DFT results

non-crystalline SiO2 carrying 4.1 fluorine atoms per nm² of surface, surface O atom (bonded to Si, and to Hf of the adsorbate; 0.1 Å below the adsorbate-free surface's top heavy atom) beside reacted Hf(OMe)4 (split into C3H9HfO3 (on O) and CH3O (on Si)), adsorption density 0.69 nm⁻²
functional: PBEsol ΔSCF on r2SCAN+rVV10 geometries
remark: its lab check passed, but had no case like this; one small patch, and a learned potential made the glass; the surface is metastable, as it has a lower form; other products may be lower
E_B(O 1s) (adsorbate-free surface E_vac = 0, calibrated to one experimental line): 537.10 eV
O 1s CLS relative to the substrate component: -1.67 eV